[HSE06] Cs2AuAs (space group Cmcm): calculated width of the largest electronic gap close to EF = 1.452 eV, calculated E_gap (HOMO-LUMO) = 1.452 eV
[HSE06] NiHfSi (space group R-3m): a-axis lattice constant = 4.084 Å, length of lattice vector c = 40.44 Å
[optB88-vdW] Ni3RuSi8 (space group Fmmm), Ga substituting for Si, 1/16 substitution (remark: doubtful: it includes the strain energy of another functional's geometry): energy of substitution = 0.17 eV
[optB88-vdW+U] rutile PbO2, Nb substituting for Pb, 1/8 substitution: calculated E_gap (HOMO-LUMO) = 0.000 eV
[PET-MAD-S 1.6 (machine-learned potential)] CrP2 (space group C2/m), (100) surface, 3.5 Å film: γ_surf = 1.37 J m⁻²
[r2SCAN] V3P (space group Pm-3n): average DOS within approximately ±0.4 eV of the Fermi level = 0.733 states/eV per atom
[HISS] LaNi3GaB (space group P-31m), neutral Ga vacancy, 36-atom cell: average DOS within approximately ±0.4 eV of the Fermi level = 0.394 states/eV per atom
[HSE06] RuRbF6, thin (11-20)-oriented layer, thickness of about 8 Å, with substitution of the outermost F by Cl: calculated band gap Eg = 2.52 eV